Simulation summary

crystal; system; theory; remark; quadrupolar coupling C_Q(²H) [MHz]; electric field gradient asymmetry parameter
amorphous InGaZnO4 of low density (5.53 g/cm³); "H atom (neighbours Zn at 1.67 Å (which has 5 O), Ga at 1.80 Å (4 O), Zn at 2.19 Å (4 O); nearest O at 2.35 and 2.50 Å) at interstitial H (charge -1; as H on metal; nearest metals Zn at 1.7 Å, Ga at 1.8 Å, Zn at 2.2 Å, Ga at 2.9 Å and Ga at 3.1 Å)"; HSE06 on r2SCAN geometries; "such values missed their lab check, which had only other elements; a learned potential made the glass; usually not the lowest form at this charge"; 0.077; 0.19
amorphous 2:1:1 indium-gallium-zinc oxide; "H atom (neighbours Zn at 1.72 Å (which has 3 O), In at 2.14 Å (5 O), In at 2.36 Å (5 O), In at 2.44 Å (5 O); nearest O at 2.62 and 2.69 Å) at an O vacancy holding two H (charge +2; as one H on metal and a hydroxyl; the missing O was bonded to 3 In and 1 Zn; nearest metals Zn at 1.8 Å, In at 2.1 Å, In at 2.4 Å, In at 2.4 Å and Ga at 3.8 Å)"; r²SCAN; "such values missed their lab check, which had only other elements; a learned potential made the glass"; 0.027; 0.26